DFT results

Crystal  Space group  System  Functional  Remark  Average change in selenium 3d binding energy from its perfect-crystal value for 2 atoms 5.5 Å from the defect center (initial-state approximation) [eV]
2H-WSe2  P6_3/mmc  Re_W center, 2H polytype, at the measured lattice, charge -1  r2SCAN meta-GGA  such values missed their lab check, which had only other elements  -0.29